Calculated properties

| compound | symmetry | system | functional | result |
|---|---|---|---|---|
| Nb$_2$LuLaO$_8$ | Cm | +1% biaxial strain in the (001) plane | PET-MAD-S 1.6 (machine-learned potential) | volume 13.4 A^3/atom |
| CdCuO2 | I-42d | - | DFT-r2SCAN | density of states within about 0.2 eV of the Fermi energy 0.376 states/eV per atom; spin polarization around the Fermi energy -97.30 %; maximum spin magnetic moment on a single atom 0.631 μB |